DFT results

Formula & Symmetry & Functional & Cell volume per atom [Å³ per atom] \\
\hline
MoO$_{9}$ReW & P2/m, No. 10 & PET-OMat-S (machine-learned potential) & 15.3 \\